rutile WO2 (P42/mnm), (100) surface, 12.5 Å film by revPBE -> work function 5.64 eV; vs measured: WO2 (P21/c): work function = 4.95 eV